Simulation summary

SevenNet-0 (machine-learned potential) predicts that a neutral vacant C site in tetragonal Ga2Ru2YC (P4/mmm, no. 123) (24-atom supercell, referenced to the pure elements) has a defect formation enthalpy ΔH_f of 0.49 eV.